First-principles data

HSE06 on r2SCAN geometries run on amorphous oxide of In and Ga in the atomic ratio 1:5, O atom (bonded to 3 Ga; 3.27 Å from the defect) at interstitial H (charge +1; as a hydroxyl; nearest metals Ga at 2.4 Å, Ga at 2.5 Å, In at 2.5 Å, Ga at 2.7 Å and Ga at 3.3 Å) (remark: such values missed their lab check; a learned potential made the glass) finished: oxygen-17 quadrupolar coupling C_Q = 6.05 MHz
r2SCAN meta-GGA run on amorphous oxide of In and Zn in the atomic ratio 2:1, O atom (bonded to 3 In and 1 Zn at 2.13 to 2.23 Å), quenched structure 8, no defects (remark: such values missed their lab check; a learned potential made the glass) finished: oxygen-17 quadrupolar coupling C_Q = -1.66 MHz, asymmetry ηQ of the quadrupole coupling tensor = 0.76
r2SCAN meta-GGA run on amorphous oxide of Ga and Zn in the atomic ratio 2:1, O atom (bonded to 2 Ga and 1 Zn; 2.59 Å from the defect) at interstitial H (charge -1; as H on metal; nearest metals Ga at 1.5 Å, Ga at 2.6 Å, Ga at 2.8 Å, Ga at 3.1 Å and Zn at 3.1 Å) (remark: such values missed their lab check; a learned potential made the glass; usually not the lowest form at this charge; includes a lasting rearrangement of the glass) finished: oxygen-17 quadrupolar coupling C_Q = 5.78 MHz, asymmetry ηQ of the quadrupole coupling tensor = 0.57
LAK on r2SCAN geometries run on amorphous mixed oxide of indium, gallium and zinc in the atomic proportions 1:4:1, O atom (neighbours Ga at 1.80 Å (which has 4 O), Ga at 1.83 Å (5 O); 2.92 Å from the defect) at an O vacancy holding one H (charge -1; as H on metal; the missing O was bonded to 3 Ga; nearest metals Ga at 1.7 Å, Ga at 1.7 Å, Ga at 1.7 Å, Ga at 3.5 Å and Ga at 3.7 Å) (remark: such values missed their lab check; a learned potential made the glass; metals trap two of the electrons, and in HSE06 such forms are almost never as stable as charge +1) finished: oxygen-17 quadrupolar coupling C_Q = -7.12 MHz, asymmetry ηQ of the quadrupole coupling tensor = 0.16